At the OFR2 level, ZrSi2 in Cmcm, no. 63 shows a bulk elastic modulus of 135 GPa.
At the optB86b-vdW level, Al2SiO4(OH)2 in Pnma, no. 62 shows a volume of 8.2 A^3/atom.